Relaxed structures from a DFT study of N on C's site at the C core of the basal 90° Shockley partial in SiC (P63mc)

They can include metastable forms and reference structures, such as a clean host or a free molecule. Learned potentials proposed many of the starting structures, and made any amorphous part.

The defect in the dipole's cell (C447NSi448, charge -1), relaxed in r2SCAN:
896
Lattice="19.5304 -20.1947 -1.4829 17.7455 20.1947 1.5496 0 0 12.3107" pbc="T T T"
C 6.97 -2.986 -0.051
Si 5.282 -2.258 -0.066
C 19.098 -17.971 -0.022
Si 20.902 -17.351 -0.019
C 20.984 -15.455 0.001
C 15.688 -15.423 -0.01
Si 17.464 -14.802 -0.002
Si 22.781 -14.837 0.007
C 17.499 -12.907 0.017
C 22.817 -12.928 0.029
Si 15.736 -12.273 0.016
Si 21.044 -12.293 0.026
Si 26.39 -12.326 0.048
C 10.427 -10.407 0.021
C 15.734 -10.393 0.031
C 21.052 -10.395 0.042
Si 13.961 -9.771 0.029
Si 19.273 -9.762 0.041
C 8.645 -7.939 0.005
C 13.938 -7.892 0.043
Si 10.412 -7.33 0.026
C 10.398 -5.475 0.04
C 31.806 -5.318 0.03
Si 6.917 -4.846 -0.022
Si 28.176 -4.578 0.037
C 33.725 -2.812 -0.001
C 28.165 -2.603 0.003
Si 31.96 -2.15 -0.019
C 26.399 -10.404 0.054
Si 24.619 -9.756 0.052
C 19.25 -7.865 0.057
C 24.614 -7.836 0.065
C 29.97 -7.828 0.053
Si 15.694 -7.254 0.053
Si 21.022 -7.234 0.064
Si 26.397 -7.183 0.067
C 15.642 -5.371 0.073
C 20.969 -5.341 0.083
C 26.381 -5.26 0.08
Si 12.128 -4.798 0.068
Si 17.39 -4.726 0.081
Si 22.737 -4.696 0.092
C 12.064 -2.914 0.106
C 17.276 -2.833 0.102
C 22.622 -2.801 0.121
Si 10.291 -2.37 0.126
Si 15.476 -2.215 0.105
Si 20.795 -2.188 0.112
Si 26.225 -2.077 0.131
C 15.252 -0.33 0.129
C 20.582 -0.304 0.131
Si 18.775 0.323 0.117
Si 13.412 0.278 0.163
Si 24.05 0.37 0.192
C 25.843 -0.22 0.299
C 9.847 -0.544 0.392
C 8.249 -0.556 1.126
C 29.614 -0.194 1.305
Si 4.678 0.289 1.432
Si 31.405 0.387 1.429
Si 18.244 -17.334 1.518
C 23.656 -15.475 1.549
C 18.328 -15.441 1.535
Si 14.833 -14.774 1.532
Si 20.113 -14.816 1.543
Si 7.763 -7.342 1.541
C 7.772 -5.489 1.526
C 4.405 -2.886 1.481
C 30.991 -2.76 1.533
Si 7.866 -2.389 1.457
Si 2.685 -2.218 1.477
Si 34.658 -2.186 1.534
Si 29.204 -2.051 1.502
C 2.869 -0.323 1.458
C 34.863 -0.292 1.499
Si 36.667 0.331 1.517
C 4.918 2.18 1.464
C 31.583 2.277 1.501
Si 6.764 2.755 1.46
Si 33.359 2.883 1.517
Si 28.166 3.024 1.526
C 6.819 4.666 1.504
C 28.179 4.873 1.541
Si 29.949 5.456 1.54
C 12.206 9.776 1.55
Si 10.428 10.434 1.544
C 15.795 12.308 1.533
C 21.095 12.282 1.539
Si 17.58 12.931 1.532
Si 22.866 12.89 1.541
Si 12.238 12.973 1.53
C 17.634 14.822 1.513
C 22.895 14.758 1.524
Si 14.093 15.484 1.508
Si 19.425 15.45 1.511
C 19.534 17.344 1.488
Si 17.796 17.994 1.483
C 25.49 -12.954 1.583
C 14.856 -12.89 1.551
C 20.152 -12.916 1.562
Si 13.091 -12.265 1.551
Si 18.384 -12.284 1.56
Si 23.714 -12.305 1.574
C 13.085 -10.398 1.564
C 18.388 -10.395 1.575
C 23.725 -10.396 1.587
Si 11.31 -9.794 1.561
Si 16.613 -9.763 1.574
Si 21.943 -9.76 1.585
Si 27.29 -9.755 1.596
C 11.296 -7.93 1.566
C 16.587 -7.873 1.59
C 21.928 -7.855 1.6
C 27.293 -7.824 1.602
Si 13.049 -7.287 1.583
Si 18.351 -7.243 1.597
Si 23.706 -7.215 1.607
Si 29.076 -7.175 1.591
C 13.013 -5.414 1.603
C 18.295 -5.355 1.616
C 23.665 -5.314 1.625
C 29.088 -5.239 1.578
Si 9.533 -4.9 1.591
Si 14.747 -4.746 1.615
Si 20.053 -4.715 1.625
Si 30.919 -4.661 1.566
Si 25.444 -4.649 1.63
C 9.546 -3.071 1.645
C 14.646 -2.855 1.641
C 19.936 -2.822 1.647
Si 18.126 -2.201 1.642
C 10.508 2.087 1.634
C 15.946 2.203 1.633
C 21.255 2.23 1.639
C 26.431 2.392 1.637
Si 12.303 2.766 1.629
Si 17.707 2.838 1.629
Si 22.991 2.878 1.641
C 12.24 4.671 1.594
C 17.621 4.727 1.605
C 22.925 4.762 1.608
Si 8.626 5.275 1.558
Si 14.023 5.33 1.595
Si 19.384 5.366 1.603
Si 24.666 5.435 1.595
C 8.637 7.212 1.554
C 13.994 7.239 1.575
C 19.342 7.258 1.582
C 24.645 7.305 1.577
C 29.954 7.326 1.559
Si 12.204 7.86 1.566
Si 17.561 7.88 1.576
Si 22.871 7.899 1.579
Si 28.18 7.93 1.562
C 17.55 9.77 1.558
C 22.857 9.77 1.563
Si 15.775 10.407 1.551
Si 21.088 10.399 1.558
Si 26.396 10.392 1.565
C 25.351 -2.748 1.667
Si 12.855 -2.253 1.654
Si 23.488 -2.158 1.665
C 12.562 -0.374 1.728
C 17.925 -0.315 1.654
C 23.223 -0.279 1.716
Si 16.108 0.31 1.658
Si 21.424 0.338 1.674
Si 10.675 0.188 1.843
Si 26.624 0.546 1.882
Si 7.467 0.203 2.775
Si 28.829 0.551 2.808
C 5.59 -0.362 2.917
C 6.997 -2.979 3.01
Si 5.314 -2.255 2.999
C 32.226 -0.262 2.982
Si 2.042 0.317 2.995
Si 34.024 0.349 3.031
C 7.68 2.101 2.986
C 2.231 2.211 3.006
C 29.007 2.398 3.044
Si 4.05 2.821 3.006
Si 30.766 2.946 3.047
Si 5.932 5.321 3.047
Si 16.77 15.464 3.049
C 16.88 17.361 3.027
C 19.097 -17.97 3.057
Si 20.901 -17.349 3.065
C 20.984 -15.453 3.081
C 15.688 -15.422 3.068
Si 17.464 -14.802 3.076
Si 22.781 -14.837 3.092
C 17.499 -12.907 3.095
C 22.817 -12.928 3.11
Si 15.736 -12.273 3.093
Si 21.044 -12.292 3.105
Si 26.39 -12.327 3.13
C 10.429 -10.408 3.098
C 15.735 -10.394 3.109
C 21.052 -10.395 3.12
C 26.398 -10.405 3.133
Si 13.961 -9.773 3.107
Si 19.273 -9.762 3.118
Si 24.619 -9.756 3.13
C 8.645 -7.946 3.084
C 13.938 -7.895 3.12
C 19.25 -7.865 3.134
C 24.614 -7.836 3.143
C 29.969 -7.828 3.13
Si 10.416 -7.346 3.109
Si 15.694 -7.255 3.13
Si 21.022 -7.234 3.141
Si 26.397 -7.183 3.145
C 10.407 -5.499 3.127
C 15.643 -5.372 3.15
C 31.806 -5.318 3.108
Si 6.926 -4.849 3.053
Si 12.134 -4.811 3.148
Si 28.176 -4.578 3.115
C 33.724 -2.813 3.078
C 28.165 -2.603 3.08
Si 31.959 -2.15 3.059
C 34.201 2.24 3.055
Si 9.544 2.686 3.131
C 9.53 4.623 3.114
C 14.942 4.711 3.139
C 20.282 4.739 3.146
C 25.548 4.835 3.135
C 30.812 4.82 3.074
Si 11.322 5.293 3.125
Si 16.714 5.354 3.138
Si 22.035 5.384 3.143
Si 27.302 5.472 3.091
C 11.313 7.218 3.107
C 16.674 7.252 3.118
C 21.999 7.269 3.121
C 27.296 7.332 3.099
Si 9.531 7.859 3.093
Si 14.886 7.872 3.111
Si 20.222 7.885 3.118
Si 25.521 7.919 3.112
C 9.536 9.784 3.083
C 14.882 9.772 3.093
C 20.207 9.767 3.1
C 25.511 9.779 3.105
Si 13.104 10.415 3.086
Si 18.437 10.404 3.093
Si 23.737 10.39 3.101
C 13.122 12.327 3.071
C 18.452 12.297 3.074
C 23.737 12.261 3.084
Si 14.916 12.944 3.068
Si 20.229 12.918 3.074
C 14.967 14.839 3.051
C 20.276 14.802 3.056
Si 22.056 15.419 3.056
C 20.969 -5.342 3.16
C 26.381 -5.26 3.158
Si 17.391 -4.727 3.158
Si 22.737 -4.696 3.17
C 12.079 -2.928 3.188
C 17.279 -2.834 3.178
C 22.623 -2.801 3.198
Si 10.311 -2.4 3.213
Si 15.481 -2.216 3.181
Si 20.796 -2.188 3.188
Si 26.225 -2.077 3.209
C 15.261 -0.331 3.203
C 20.584 -0.304 3.206
Si 13.426 0.279 3.238
Si 18.779 0.323 3.19
C 13.253 2.172 3.175
C 18.614 2.216 3.17
C 23.87 2.261 3.187
Si 15.025 2.818 3.166
Si 20.363 2.852 3.172
Si 25.571 2.973 3.174
Si 24.05 0.369 3.27
C 25.843 -0.22 3.377
C 9.892 -0.57 3.499
C 8.303 -0.558 4.192
C 29.614 -0.194 4.383
C 4.424 -2.878 4.547
Si 7.885 -2.386 4.528
Si 2.7 -2.216 4.549
C 2.916 -0.322 4.516
Si 4.754 0.284 4.49
Si 31.404 0.387 4.507
C 4.939 2.177 4.535
Si 6.782 2.755 4.541
C 17.979 19.889 4.544
Si 18.243 -17.334 4.596
C 23.663 -15.485 4.628
C 18.327 -15.441 4.613
Si 14.833 -14.774 4.61
Si 20.112 -14.816 4.622
C 14.856 -12.891 4.629
C 20.151 -12.916 4.64
Si 13.092 -12.266 4.629
Si 18.384 -12.284 4.638
C 13.087 -10.4 4.643
Si 11.312 -9.798 4.641
C 11.3 -7.938 4.649
Si 7.764 -7.343 4.619
C 7.775 -5.491 4.603
Si 30.919 -4.661 4.644
C 30.991 -2.76 4.611
Si 34.657 -2.186 4.611
Si 29.203 -2.051 4.58
C 34.861 -0.292 4.576
Si 36.664 0.332 4.595
C 31.583 2.277 4.579
Si 33.358 2.883 4.595
Si 28.166 3.024 4.604
C 6.825 4.667 4.584
C 28.179 4.873 4.619
Si 8.631 5.281 4.638
Si 29.949 5.456 4.618
C 8.639 7.215 4.632
C 29.954 7.325 4.637
Si 12.206 7.863 4.643
Si 28.181 7.929 4.639
C 12.206 9.777 4.627
C 17.55 9.771 4.635
C 22.856 9.768 4.642
Si 10.428 10.435 4.621
Si 15.776 10.408 4.628
Si 21.088 10.398 4.636
Si 26.396 10.388 4.644
C 15.795 12.309 4.61
C 21.096 12.282 4.617
Si 17.58 12.931 4.61
Si 22.868 12.889 4.619
Si 12.238 12.973 4.607
C 17.634 14.821 4.592
C 22.9 14.761 4.6
Si 19.425 15.45 4.591
Si 14.092 15.484 4.586
C 19.533 17.344 4.569
Si 17.794 17.994 4.564
C 25.494 -12.964 4.665
Si 23.717 -12.309 4.654
C 18.388 -10.395 4.653
C 23.727 -10.398 4.665
Si 16.613 -9.763 4.652
Si 21.944 -9.761 4.663
Si 27.29 -9.754 4.674
C 16.587 -7.874 4.667
C 21.928 -7.855 4.678
C 27.294 -7.823 4.68
Si 13.051 -7.292 4.662
Si 18.351 -7.244 4.675
Si 23.706 -7.215 4.684
Si 29.076 -7.174 4.668
C 13.019 -5.421 4.682
C 18.296 -5.356 4.694
C 23.664 -5.314 4.703
C 29.088 -5.238 4.656
Si 9.538 -4.911 4.671
Si 14.752 -4.749 4.693
Si 20.054 -4.716 4.702
Si 25.444 -4.649 4.708
C 9.556 -3.084 4.725
C 14.658 -2.858 4.718
C 19.939 -2.823 4.724
C 25.351 -2.748 4.744
Si 12.873 -2.257 4.733
Si 18.131 -2.202 4.718
Si 23.488 -2.158 4.742
C 17.937 -0.316 4.727
Si 16.128 0.311 4.728
C 10.523 2.085 4.705
C 15.953 2.204 4.706
C 21.254 2.23 4.717
C 26.431 2.392 4.715
Si 12.314 2.77 4.703
Si 17.71 2.839 4.704
Si 22.99 2.878 4.719
C 12.245 4.674 4.671
C 17.623 4.728 4.681
C 22.925 4.762 4.686
Si 14.027 5.333 4.672
Si 19.385 5.367 4.68
Si 24.666 5.435 4.673
C 13.996 7.241 4.652
C 19.343 7.259 4.659
C 24.645 7.305 4.655
Si 17.562 7.881 4.653
Si 22.871 7.897 4.657
C 12.597 -0.373 4.803
C 23.222 -0.28 4.794
Si 21.423 0.338 4.751
Si 10.716 0.181 4.932
Si 26.623 0.546 4.96
Si 7.502 0.202 5.874
Si 28.829 0.551 5.887
C 5.624 -0.366 5.995
C 19.1 -17.972 6.132
Si 20.905 -17.354 6.138
C 15.687 -15.423 6.146
Si 6.93 -4.844 6.13
C 7.006 -2.973 6.08
Si 5.324 -2.253 6.077
Si 31.959 -2.15 6.137
C 32.226 -0.262 6.06
Si 2.059 0.315 6.06
Si 34.025 0.349 6.109
C 7.706 2.094 6.063
C 2.242 2.209 6.079
C 34.2 2.24 6.133
C 29.007 2.398 6.121
Si 4.071 2.806 6.09
Si 30.766 2.946 6.125
Si 5.942 5.302 6.135
C 13.123 12.328 6.149
Si 14.916 12.944 6.146
C 14.967 14.839 6.128
C 20.281 14.804 6.132
Si 22.063 15.423 6.131
Si 16.77 15.464 6.127
C 16.878 17.36 6.105
C 20.985 -15.456 6.157
Si 17.463 -14.802 6.154
Si 22.782 -14.841 6.167
C 17.498 -12.907 6.173
C 22.816 -12.931 6.186
Si 15.736 -12.273 6.171
Si 21.044 -12.293 6.183
Si 26.392 -12.327 6.207
C 10.429 -10.408 6.178
C 15.735 -10.394 6.187
C 21.053 -10.396 6.198
C 26.399 -10.404 6.21
Si 13.961 -9.773 6.186
Si 19.273 -9.763 6.196
Si 24.62 -9.756 6.208
C 8.646 -7.945 6.163
C 13.939 -7.894 6.201
C 19.25 -7.865 6.212
C 24.614 -7.836 6.22
C 29.97 -7.827 6.208
Si 10.418 -7.347 6.189
Si 15.695 -7.256 6.209
Si 21.022 -7.235 6.219
Si 26.397 -7.183 6.222
C 10.412 -5.501 6.208
C 15.646 -5.374 6.229
C 20.968 -5.342 6.238
C 26.381 -5.26 6.236
C 31.806 -5.318 6.186
Si 12.14 -4.814 6.226
Si 17.394 -4.728 6.236
Si 22.737 -4.696 6.248
Si 28.176 -4.578 6.193
C 33.724 -2.813 6.155
C 28.165 -2.603 6.158
C 13.274 2.179 6.244
C 18.612 2.216 6.249
Si 9.569 2.693 6.204
Si 15.037 2.824 6.24
C 9.539 4.628 6.188
C 14.949 4.716 6.215
C 20.281 4.738 6.224
C 25.548 4.835 6.213
C 30.812 4.82 6.152
Si 11.329 5.299 6.202
Si 16.719 5.357 6.215
Si 22.034 5.384 6.221
Si 27.302 5.472 6.169
C 11.315 7.223 6.184
C 16.677 7.254 6.195
C 21.999 7.269 6.199
C 27.297 7.332 6.177
Si 9.533 7.86 6.171
Si 14.889 7.875 6.188
Si 20.222 7.885 6.196
Si 25.521 7.918 6.19
C 9.537 9.785 6.161
C 14.883 9.774 6.17
C 20.207 9.768 6.178
C 25.511 9.777 6.184
Si 13.104 10.417 6.164
Si 18.438 10.404 6.171
Si 23.737 10.39 6.178
C 18.454 12.298 6.152
C 23.737 12.26 6.161
Si 20.231 12.919 6.152
C 12.097 -2.937 6.261
C 17.287 -2.836 6.256
C 22.622 -2.801 6.276
Si 10.334 -2.406 6.285
Si 15.494 -2.218 6.257
Si 20.795 -2.188 6.267
Si 26.224 -2.077 6.287
C 15.298 -0.332 6.269
C 20.582 -0.304 6.285
Si 13.489 0.285 6.292
Si 18.777 0.323 6.27
Si 24.049 0.369 6.347
C 23.869 2.261 6.265
Si 20.362 2.852 6.25
Si 25.571 2.973 6.251
C 25.842 -0.22 6.455
C 9.955 -0.577 6.554
C 8.4 -0.565 7.249
C 29.614 -0.194 7.461
C 4.422 -2.89 7.614
Si 7.889 -2.373 7.6
Si 2.705 -2.213 7.619
C 2.903 -0.323 7.574
Si 4.774 0.26 7.594
Si 31.404 0.387 7.585
C 4.96 2.161 7.618
Si 6.824 2.685 7.645
C 19.538 17.344 7.639
Si 17.799 17.994 7.637
C 17.986 19.89 7.609
Si 18.244 -17.335 7.672
C 23.663 -15.486 7.7
C 18.327 -15.442 7.69
Si 14.833 -14.774 7.687
Si 20.113 -14.818 7.697
C 25.493 -12.962 7.737
C 14.856 -12.891 7.707
C 20.151 -12.917 7.717
Si 13.091 -12.265 7.707
Si 18.384 -12.285 7.715
Si 23.717 -12.308 7.729
C 13.086 -10.399 7.721
C 18.388 -10.395 7.731
C 23.727 -10.398 7.742
Si 11.311 -9.795 7.721
Si 16.613 -9.763 7.73
Si 21.944 -9.761 7.74
C 11.299 -7.933 7.731
C 16.587 -7.873 7.746
Si 7.764 -7.336 7.697
Si 13.051 -7.287 7.743
Si 29.076 -7.174 7.746
C 7.776 -5.483 7.681
C 29.088 -5.238 7.734
Si 9.539 -4.9 7.747
Si 30.919 -4.661 7.722
C 30.991 -2.76 7.689
Si 34.66 -2.186 7.688
Si 29.203 -2.051 7.658
C 34.866 -0.292 7.651
Si 36.673 0.33 7.667
C 31.583 2.277 7.657
Si 33.358 2.883 7.673
Si 28.166 3.024 7.682
C 6.842 4.63 7.675
C 12.26 4.689 7.747
C 28.179 4.873 7.697
Si 8.637 5.276 7.715
Si 14.035 5.34 7.749
Si 29.949 5.456 7.696
C 8.64 7.213 7.709
C 14 7.246 7.729
C 19.343 7.259 7.737
C 24.645 7.305 7.733
C 29.954 7.325 7.715
Si 12.21 7.867 7.72
Si 17.562 7.881 7.732
Si 22.871 7.898 7.735
Si 28.181 7.929 7.718
C 12.208 9.78 7.705
C 17.551 9.771 7.713
C 22.857 9.768 7.72
Si 10.429 10.435 7.699
Si 15.776 10.408 7.707
Si 21.089 10.399 7.713
Si 26.396 10.389 7.722
C 15.796 12.309 7.688
C 21.097 12.283 7.694
Si 17.581 12.932 7.687
Si 22.87 12.891 7.695
Si 12.238 12.973 7.685
C 17.636 14.822 7.668
C 22.905 14.762 7.674
Si 14.092 15.484 7.664
Si 19.428 15.451 7.667
Si 27.291 -9.754 7.751
C 21.928 -7.855 7.756
C 27.294 -7.823 7.758
Si 18.351 -7.243 7.753
Si 23.706 -7.215 7.762
C 13.018 -5.415 7.765
C 18.296 -5.356 7.773
C 23.664 -5.314 7.781
Si 14.754 -4.749 7.772
Si 20.054 -4.716 7.781
Si 25.444 -4.649 7.785
C 9.558 -3.079 7.79
C 14.667 -2.859 7.796
C 19.938 -2.822 7.803
C 25.351 -2.748 7.822
Si 12.888 -2.255 7.802
Si 18.13 -2.202 7.799
Si 23.487 -2.158 7.821
C 12.691 -0.368 7.834
C 17.932 -0.316 7.811
Si 16.121 0.31 7.815
Si 21.422 0.338 7.83
C 10.569 2.113 7.76
C 15.948 2.204 7.788
C 21.253 2.23 7.795
C 26.431 2.391 7.793
Si 12.338 2.79 7.772
Si 17.708 2.838 7.784
Si 22.99 2.878 7.797
C 17.622 4.728 7.76
C 22.925 4.762 7.764
Si 19.385 5.367 7.759
Si 24.666 5.435 7.751
C 23.221 -0.279 7.872
Si 10.889 0.215 7.913
Si 26.623 0.546 8.037
Si 28.829 0.551 8.964
Si 5.302 -2.227 9.149
C 5.495 -0.412 9.09
C 32.228 -0.262 9.137
Si 8.178 0.128 9.099
Si 2.064 0.307 9.131
C 19.1 -17.973 9.209
Si 20.905 -17.355 9.211
C 20.985 -15.457 9.233
C 15.688 -15.423 9.223
Si 17.464 -14.802 9.231
Si 22.782 -14.84 9.239
Si 15.736 -12.273 9.249
C 8.646 -7.939 9.241
Si 6.931 -4.821 9.205
C 7.005 -2.948 9.16
C 33.725 -2.813 9.232
C 28.165 -2.603 9.236
Si 31.96 -2.15 9.214
Si 34.028 0.349 9.184
C 7.816 2.046 9.178
C 2.243 2.204 9.153
C 34.201 2.24 9.21
C 29.007 2.398 9.199
Si 4.071 2.802 9.153
Si 30.766 2.946 9.203
C 30.811 4.82 9.23
Si 5.941 5.304 9.199
Si 27.302 5.472 9.247
Si 9.534 7.859 9.248
C 9.537 9.785 9.239
C 14.883 9.774 9.249
Si 13.104 10.416 9.242
Si 18.438 10.405 9.249
C 13.123 12.328 9.227
C 18.454 12.298 9.23
C 23.738 12.264 9.239
Si 14.916 12.944 9.224
Si 20.231 12.92 9.229
C 14.968 14.84 9.205
C 20.281 14.803 9.208
Si 22.063 15.425 9.204
Si 16.771 15.465 9.203
C 16.882 17.361 9.18
C 17.498 -12.908 9.25
C 22.816 -12.93 9.262
Si 21.044 -12.293 9.259
Si 26.392 -12.327 9.28
C 10.428 -10.407 9.256
C 15.735 -10.393 9.265
C 21.053 -10.396 9.275
C 26.399 -10.405 9.287
Si 13.961 -9.772 9.264
Si 19.273 -9.763 9.274
Si 24.62 -9.756 9.284
C 13.939 -7.893 9.279
C 19.25 -7.865 9.29
C 24.614 -7.836 9.298
C 29.97 -7.828 9.286
Si 10.415 -7.334 9.27
Si 15.695 -7.255 9.288
Si 21.022 -7.234 9.297
Si 26.397 -7.183 9.3
C 10.405 -5.483 9.289
C 15.645 -5.372 9.309
C 20.969 -5.342 9.316
C 26.381 -5.26 9.313
C 31.806 -5.318 9.263
Si 12.129 -4.791 9.3
Si 17.392 -4.727 9.315
Si 22.737 -4.696 9.325
Si 28.176 -4.578 9.27
C 12.071 -2.905 9.331
C 17.282 -2.834 9.337
Si 10.305 -2.313 9.322
Si 15.486 -2.216 9.341
Si 20.795 -2.188 9.346
C 13.258 2.176 9.334
C 18.612 2.216 9.328
C 23.869 2.261 9.343
Si 9.611 2.721 9.279
Si 15.029 2.82 9.324
Si 20.361 2.852 9.329
Si 25.571 2.973 9.329
C 9.559 4.643 9.264
C 14.945 4.714 9.295
C 20.281 4.738 9.303
C 25.548 4.835 9.291
Si 11.34 5.307 9.278
Si 16.716 5.355 9.294
Si 22.034 5.384 9.299
C 11.32 7.227 9.261
C 16.676 7.253 9.273
C 21.999 7.27 9.277
C 27.296 7.332 9.255
Si 14.889 7.875 9.267
Si 20.222 7.886 9.274
Si 25.521 7.92 9.268
C 20.208 9.768 9.256
C 25.511 9.779 9.263
Si 23.738 10.393 9.256
C 22.622 -2.801 9.355
Si 26.224 -2.077 9.364
C 10.06 -0.433 9.401
C 15.274 -0.331 9.366
C 20.581 -0.304 9.365
Si 13.448 0.282 9.395
Si 18.776 0.323 9.351
Si 24.049 0.369 9.425
C 25.842 -0.22 9.533
C 29.615 -0.194 10.538
N 7.778 -0.611 10.646
Si 4.725 0.255 10.609
Si 18.245 -17.336 10.749
C 4.414 -2.892 10.706
Si 7.806 -2.344 10.727
Si 2.696 -2.216 10.702
Si 29.204 -2.051 10.735
C 2.878 -0.326 10.681
C 34.866 -0.292 10.729
Si 36.673 0.329 10.744
Si 31.406 0.387 10.662
C 4.948 2.162 10.682
C 31.583 2.277 10.735
Si 6.807 2.716 10.681
C 6.835 4.646 10.73
C 17.636 14.822 10.746
Si 14.093 15.484 10.741
Si 19.429 15.451 10.743
C 19.54 17.344 10.715
Si 17.801 17.994 10.713
C 17.988 19.888 10.688
C 23.66 -15.482 10.775
C 18.328 -15.442 10.768
Si 14.833 -14.774 10.765
Si 20.113 -14.818 10.774
C 25.492 -12.959 10.812
C 14.856 -12.89 10.784
C 20.152 -12.917 10.794
Si 13.091 -12.265 10.784
Si 18.384 -12.285 10.792
Si 23.715 -12.307 10.805
C 13.086 -10.398 10.799
C 18.388 -10.395 10.809
C 23.726 -10.397 10.819
Si 11.311 -9.793 10.796
Si 16.613 -9.763 10.807
Si 21.943 -9.761 10.818
Si 27.29 -9.755 10.829
C 11.298 -7.931 10.805
C 16.588 -7.873 10.824
C 21.928 -7.855 10.833
C 27.294 -7.824 10.835
Si 7.766 -7.327 10.773
Si 13.049 -7.283 10.817
Si 18.351 -7.243 10.831
Si 23.706 -7.215 10.84
Si 29.076 -7.174 10.824
C 7.775 -5.469 10.759
C 13.012 -5.408 10.837
C 29.088 -5.238 10.811
Si 9.528 -4.85 10.813
Si 14.747 -4.744 10.849
Si 30.919 -4.661 10.799
C 30.991 -2.76 10.766
Si 34.66 -2.186 10.765
Si 33.359 2.882 10.75
Si 28.166 3.024 10.759
C 12.248 4.676 10.828
C 17.621 4.727 10.838
C 22.925 4.762 10.842
C 28.179 4.873 10.775
Si 8.635 5.274 10.788
Si 14.028 5.333 10.829
Si 19.384 5.366 10.837
Si 24.666 5.435 10.829
Si 29.949 5.456 10.774
C 8.64 7.211 10.786
C 13.997 7.241 10.808
C 19.343 7.259 10.815
C 24.645 7.305 10.811
C 29.954 7.326 10.793
Si 12.207 7.864 10.801
Si 17.561 7.88 10.81
Si 22.871 7.899 10.813
Si 28.18 7.93 10.796
C 12.207 9.778 10.784
C 17.55 9.771 10.791
C 22.857 9.77 10.798
Si 10.429 10.434 10.777
Si 15.776 10.408 10.785
Si 21.089 10.401 10.791
Si 26.396 10.393 10.8
C 15.796 12.309 10.766
C 21.099 12.286 10.772
Si 17.581 12.932 10.765
Si 22.871 12.899 10.773
Si 12.238 12.973 10.763
C 22.905 14.772 10.753
C 18.295 -5.355 10.851
C 23.665 -5.314 10.858
Si 20.054 -4.715 10.859
Si 25.444 -4.649 10.863
C 9.524 -2.99 10.853
C 14.646 -2.853 10.874
C 19.937 -2.822 10.882
C 25.351 -2.748 10.9
Si 12.855 -2.248 10.884
Si 18.127 -2.201 10.878
Si 23.488 -2.158 10.898
C 17.928 -0.315 10.891
C 23.222 -0.279 10.95
Si 16.113 0.31 10.899
Si 21.422 0.338 10.908
C 10.527 2.107 10.867
C 15.946 2.204 10.869
C 21.254 2.23 10.873
C 26.431 2.392 10.87
Si 12.315 2.771 10.866
Si 17.707 2.838 10.863
Si 22.99 2.878 10.875
C 12.566 -0.371 10.954
Si 10.664 0.201 11.006
Si 26.624 0.546 11.114
Si 28.829 0.551 12.041
Si 7.275 0.172 12.088
C 5.469 -0.364 12.213
C 32.228 -0.262 12.215
Si 2.044 0.312 12.217
C 7.656 2.065 12.229
C 2.236 2.206 12.232
Si 4.061 2.808 12.223
Si 34.028 0.349 12.262
C 34.202 2.239 12.288
C 29.007 2.398 12.277
Si 30.766 2.946 12.281
C 9.525 4.612 12.346
C 30.812 4.82 12.308
Si 5.937 5.311 12.269
Si 27.302 5.472 12.324
C 11.312 7.216 12.339
C 27.296 7.332 12.333
Si 9.531 7.858 12.326
Si 14.887 7.873 12.345
Si 25.521 7.92 12.345
C 9.536 9.784 12.316
C 14.882 9.772 12.326
C 20.207 9.768 12.332
C 25.511 9.78 12.339
Si 13.104 10.416 12.32
Si 18.437 10.404 12.326
Si 23.739 10.395 12.333
C 13.123 12.328 12.305
C 18.453 12.297 12.307
C 23.74 12.268 12.317
Si 14.916 12.944 12.302
Si 20.23 12.919 12.307
C 14.968 14.84 12.283
C 20.278 14.802 12.287
Si 22.059 15.424 12.287
Si 16.771 15.464 12.281
C 16.882 17.36 12.258
C 13.252 2.173 12.414
C 18.612 2.216 12.406
C 23.87 2.261 12.42
Si 9.534 2.666 12.364
Si 15.024 2.817 12.403
Si 20.362 2.852 12.406
Si 25.571 2.973 12.407
C 14.942 4.71 12.374
C 20.281 4.738 12.38
C 25.548 4.835 12.368
Si 11.32 5.288 12.357
Si 16.714 5.353 12.372
Si 22.034 5.384 12.376
C 16.674 7.252 12.351
C 21.999 7.27 12.354
Si 20.222 7.886 12.351
C 17.977 19.888 13.773
